Calculated properties

crystal  symmetry  functional  result
Ga3Al3N4As2  P3m1, trigonal  TM  average DOS within approximately ±0.4 eV of the Fermi level 0.116 states/eV per atom
Y3Au3Ag3In2Ga  Imm2, orthorhombic  HSE06  average DOS within approximately ±0.4 eV of the Fermi level 0.298 states/eV per atom; mixing enthalpy with respect to F-43m YAuAgIn and F-43m YAuAgGa 1.353 meV atom⁻¹